- interstitial H near the orthorhombic HfO2(100)/amorphous SiO2 interface, 6.1 Å deep on the o-HfO2 side of interface 2, +1 charge state bonded to 1 O, -1 charge state bonded to 2 Hf: TASK (remark: one site in one model; its depth differs with its charge; the same calculation in HSE06 missed its lab check) trap level E_t(+1/-1) referenced to E_V of orthorhombic HfO2 3.50 eV